| formula | space group | system | method | density of electronic states g(E) within roughly 0.4 eV on either side of the Fermi level [states/eV per atom] |
|---|---|---|---|---|
| A15 RhNb3 | - | As_Rh center, 1 in every 8 substituted | hybrid DFT (HSE06) | 0.549 |
| Nb2NiAl3 | P63/mmc | neutral Al vacancy, 36-atom cell | DFT (r2SCAN) | 0.578 |
| TaIrSi | Pnma | Bi substituting for Ir, 1 in 8 | DFT (PBEsol) | 0.445 |
| ordered Hf0.5Ti0.5Se1.75Te0.25 | - | V_Ti^× center (next to 5 Se and 1 Te) in a sheet, 36-atom host supercell | DFT (PBEsol) | 0.252 |
| Pb2AsI | R3m, rhombohedral | V_Pb^× center (6-fold site), 28-atom host supercell | DFT (r2SCAN) | 0.284 |
| Sc5SeS5 | P-1 | Al substituting for Sc (site 2 of 3), 1 in 15 | DFT (PBEsol) | 0.376 |
| Ru3Zr2Hf | P4/mmm, tetragonal | W_Hf center, 1 in every 4 substituted | DFT (r2SCAN) | 0.524 |
| PtGaSi | P4/nmm | neutral Pt-on-Si antisite, 24-atom cell | MS-B86bl | 0.365 |